Simulation summary

| formula | space group | theory | result |
|---|---|---|---|
| Ca2MgPt7P3 | No. 119 | r2SCAN | ρλ along the worst axis 106 ×10⁻¹⁶ Ω m² |
| Na2Ag3Cd | No. 166 | r2SCAN | ρλ along the worst axis 21.1 ×10⁻¹⁶ Ω m² |
| Ni4Pt3 | No. 146 | r2SCAN | ρλ along the worst axis 8.84 ×10⁻¹⁶ Ω m²; charge-current spin polarization Pj 31 % |
| Mg6Ga5 | No. 12 | r2SCAN | ρλ along the worst axis 16.4 ×10⁻¹⁶ Ω m² |
| Pd12CuZn3 | No. 123 | r2SCAN | ρλ along the worst axis 8.45 ×10⁻¹⁶ Ω m² |
| Sr2AgGe | No. 11 | r2SCAN | ρλ along the worst axis 66.9 ×10⁻¹⁶ Ω m² |
| Pd3Pt2Sn2 | No. 12 | r2SCAN | ρλ along the worst axis 15.2 ×10⁻¹⁶ Ω m² |
| MgTi3Pd12 | No. 123 | r2SCAN | ρλ along the worst axis 30.2 ×10⁻¹⁶ Ω m² |
| YNbSi | No. 129 | r2SCAN | ρλ along the worst axis 44.8 ×10⁻¹⁶ Ω m²; charge-current spin polarization Pj 24 % |
| Cu6GaSn | P-6m2 | r2SCAN | ρλ along the worst axis 8.89 ×10⁻¹⁶ Ω m² |
| Zr6As2N | No. 12 | r2SCAN | ρλ along the worst axis 43.4 ×10⁻¹⁶ Ω m² |
| Sc2SiSb | No. 63 | r2SCAN | ρλ along the worst axis 81.3 ×10⁻¹⁶ Ω m² |
| HfRhPtCu | Pmmm | r2SCAN | ρλ along the worst axis 39.7 ×10⁻¹⁶ Ω m² |
| HfZrTiNi3PdAs4 | No. 6 | r2SCAN | ρλ along the worst axis 203 ×10⁻¹⁶ Ω m² |
| IrIn6Bi2 | No. 38 | r2SCAN+rVV10 | ρλ along the worst axis 34.9 ×10⁻¹⁶ Ω m² |
| Ga5Bi | Cmmm | r2SCAN | ρλ along the worst axis 9.11 ×10⁻¹⁶ Ω m² |
| YMgZr2N | No. 123 | r2SCAN | ρλ along the worst axis 16.9 ×10⁻¹⁶ Ω m² |
| Ba4In5 | No. 194 | r2SCAN | ρλ along the worst axis 78.4 ×10⁻¹⁶ Ω m²; charge-current spin polarization Pj 15 % |
| ZrNiBC | No. 129 | r2SCAN | ρλ along the worst axis 12.6 ×10⁻¹⁶ Ω m² |
| Mg2Ag5Ga | No. 55 | r2SCAN | ρλ along the worst axis 11.8 ×10⁻¹⁶ Ω m² |
| Mg5InGa6 | No. 71 | r2SCAN | ρλ along the worst axis 10.6 ×10⁻¹⁶ Ω m² |
| SrMg2ZnGe | No. 107 | r2SCAN | ρλ along the worst axis 23.5 ×10⁻¹⁶ Ω m² |
| ZrMn4As2 | P42/mnm | r2SCAN | ρλ along the worst axis 27.9 ×10⁻¹⁶ Ω m² |
| SrScPd2Al4 | No. 38 | r2SCAN | ρλ along the worst axis 20.0 ×10⁻¹⁶ Ω m² |
| La10Ga3Ge3 | No. 189 | r2SCAN | ρλ along the worst axis 59.0 ×10⁻¹⁶ Ω m²; charge-current spin polarization Pj -46 % |
| Ag3Ga | Imm2 | r2SCAN | ρλ along the worst axis 12.4 ×10⁻¹⁶ Ω m² |
| La2RuAl | No. 8 | r2SCAN | ρλ along the worst axis 41.3 ×10⁻¹⁶ Ω m²; charge-current spin polarization Pj -3 % |
| IrPt2B2 | C2/m | r2SCAN | ρλ along the worst axis 20.5 ×10⁻¹⁶ Ω m² |
| Ba4AgBi8 | No. 25 | r2SCAN+rVV10 | ρλ along the worst axis 503 ×10⁻¹⁶ Ω m² |
| Nb12Zn3Al | Pmmm | r2SCAN | ρλ along the worst axis 13.5 ×10⁻¹⁶ Ω m² |
| Zr2Pd4Cu3 | C2/m | r2SCAN | ρλ along the worst axis 24.0 ×10⁻¹⁶ Ω m² |
| Ti4Nb2In3N3 | No. 15 | r2SCAN | ρλ along the worst axis 32.6 ×10⁻¹⁶ Ω m² |